Simulation summary

With RPBE on r2SCAN geometries, we obtain for Ge solute in IrO2 (P42/mnm, no. 136) (Δμ_i ≤ 0 and vacancy E_f ≥ 0 as the only bounds on the rich limits, no limits from other compounds) (remark: the same calculation in r2SCAN missed its lab check) an equilibrium activation energy of diffusion by Ir vacancies, from its most stable site (Ir-rich) of 6.30 eV and an equilibrium activation energy of diffusion by Ir vacancies, from its most stable site (O-rich) of 4.47 eV.
With r²SCAN, we obtain for dissolved Au in IrSi (Pnma) (rich limits set by the pure elements or spontaneous vacancies, ignoring other compounds) (remark: this method missed its lab check; this route is in doubt) an equilibrium activation energy of diffusion by Ir vacancies, from its most stable site (Ir-rich) of 4.97 eV and an equilibrium activation energy of diffusion by Ir vacancies, from its most stable site (Si-rich) of 3.51 eV.